MnFe2Pd3 (P4/mmm) by SCAN → electronic density of states near the Fermi level (within about 0.2 eV) 0.612 states/eV per atom, spin polarisation in the vicinity of the Fermi level -59.48 %, largest on-site spin moment 4.051 Bohr magnetons